First-principles data

monoclinic SrGaTaSe₅ in C2/c, no. 15; HSE06 hybrid DFT; theoretical minimum direct band gap 0.288 eV
monoclinic Cs₃KAuI₂Cl in Pm, no. 6; HSE06+BSE; E_b^exc of the direct-exciton ground state 1.459 eV